Calculated properties

PBE run on BiCl3, sheet finished: ionization energy = 7.83 eV
LDA run on ordered In0.375Ga0.625Se, 2D form, +1% biaxial strain in its plane finished: ionization energy = 5.96 eV
PBE0@PBE run on InLuAsCl, 2D form (remark: doubtful) finished: ionization energy = 5.59 eV
r2SCAN+D3(BJ)-ATM run on InSbTe2Se, 2D form (remark: doubtful) finished: ionization energy = 5.59 eV
PBEsol run on ordered MoSe1.5Te0.5, 2D form (remark: doubtful) finished: ionization energy = 5.04 eV
r2SCAN run on BiBr3, 2D form finished: ionization energy = 7.50 eV
r2SCAN+rVV10 run on CoPS4, 2D form finished: ionization energy = 6.04 eV
PBEsol run on BiSb3Te6, sheet, +2% biaxial strain in its plane (remark: doubtful: the k-points may have missed a band edge, or a crossing of bands) finished: ionization energy = 5.17 eV
PBE run on GeSb2Se4, 2D form (remark: doubtful) finished: ionization energy = 5.64 eV
HSE06@PBE run on Bi4CdSnTe8, 2D form (remark: doubtful) finished: ionization energy = 5.53 eV
HSE06 run on GaIn3Te2Se2, 2D form (remark: doubtful) finished: ionization energy = 6.09 eV
HSE06@PBE run on GeBrI, 2D form (remark: doubtful) finished: ionization energy = 6.72 eV
LDA run on InI, 2D form, +1% uniaxial strain in its plane, at right angles to a shortest lattice vector, other dimensions held finished: ionization energy = 4.83 eV
r2SCAN run on ordered GeSe0.5Te0.5, 2D form finished: ionization energy = 4.32 eV
PBEsol run on Sb2Se2Te, 2D form, +0.75% biaxial strain in its plane (remark: doubtful) finished: ionization energy = 5.49 eV
PBEsol run on WSeTe, sheet finished: ionization energy = 4.85 eV
PBE run on GeSnI4, sheet, +0.75% biaxial strain in its plane finished: ionization energy = 5.87 eV
WC run on GeBiSbTe4, 2D form finished: ionization energy = 5.04 eV
PBE run on Al2BN3, 2D form finished: ionization energy = 5.32 eV
r2SCAN run on ordered Bi2S1.5Te1.5, 2D form finished: ionization energy = 5.65 eV
PW91+SOC run on InTe, 2D form finished: ionization energy = 4.90 eV
PBEsol run on Sb2Te3, 2D form finished: ionization energy = 4.86 eV
HSE06@PBE run on Sb3GaSe4Te2, 2D form, +1% biaxial strain in its plane (remark: doubtful) finished: ionization energy = 5.39 eV
r2SCAN+rVV10 run on ZrTiSnS6, sheet, on the lattice of ZrTiSnSe6 finished: ionization energy = 7.00 eV
HSE06 run on Ge4P2BrCl, 2D form (remark: doubtful) finished: ionization energy = 5.69 eV
PBE+D3(BJ) run on CuTe2Br, sheet finished: ionization energy = 5.04 eV
revPBE run on Mo2WS6, 2D form finished: ionization energy = 5.75 eV
HSE06@PBE run on BAs, 2D form finished: ionization energy = 5.11 eV
PBEsol run on ordered In0.5Ga0.5Se, 2D form, on the lattice of InGaS2 (remark: doubtful) finished: ionization energy = 5.56 eV
LDA run on SnPt2Se3S3, sheet (remark: doubtful) finished: ionization energy = 5.72 eV
PBE run on ordered ZrSe1.5S0.5, 2D form, -1.5% biaxial strain in its plane finished: ionization energy = 5.49 eV
revPBE run on ordered Hg0.5Zn0.5Cl2, 2D form, +3% uniaxial strain in its plane, at right angles to a shortest lattice vector finished: ionization energy = 7.62 eV